NaInSe2 [R-3m, #166] / py-sc-fermi, on r2SCAN+rVV10's energies with HSE06's band edges / common logarithm of the dissolved donor density ND in atoms per cubic centimetre 19.0 / log10 of the electron carrier density n (cm⁻³) at 300 K 18.2 / Fermi level position below the conduction band minimum at 300 K 0.06 eV
BeGeAs2 [I-42d] / py-sc-fermi, on r2SCAN's energies with HSE06's band edges / common logarithm of the dissolved donor density ND in atoms per cubic centimetre 16.5